First-principles data

We ran DFT-PBEsol on rhombohedral TiZrS4 [R-3m, No. 166] and found that its cell volume per atom is 17 Å³ per atom.
When orthorhombic lead zirconate titanate 50/50 [Amm2, No. 38] (biaxially strained by +1.5% in the (001) plane) is calculated with DFT-PBEsol, the E_strained − E_unstrained is 4.893 meV atom⁻¹ and the avg. in-plane stress (+ = tension) is 4.027 GPa.
We ran DFT-PBE on chalcopyrite copper aluminum sulfide (uniaxially strained by +1% along [001]) and found that its E_strained − E_unstrained is 0.339 meV atom⁻¹ and its uniaxial stress (+ tensile, − compressive) is 0.615 GPa.
We ran SCAN on GeSiO4 [P1] (C2 order with 25% unlike pairs) (remark: doubtful: it includes the strain energy of another functional's geometry) and found that its relative energy E_rel (reference: P21 ordering) is -20.56 meV atom⁻¹.